Calculated properties

## NaWO2(PO4) (space group No. 14)
r2SCAN meta-GGA results
mean net atomic charge of Na from Bader analysis: 0.91 e
mean net atomic charge of W from Bader analysis: 3.13 e
mean net atomic charge of P from Bader analysis: 3.90 e
mean net atomic charge of O from Bader analysis: -1.32 e

## CaBi6O4(PO4)4 (space group No. 2)
r2SCAN shifted to the HSE06 gap results
long-wavelength refractive index: 2.02
high-frequency dielectric constant ε∞: 4.06
refractive index n (λ = 589 nm): 2.06
birefringence Δn at long wavelengths: 0.049
birefringence (λ = 589 nm): 0.055
constringence: 32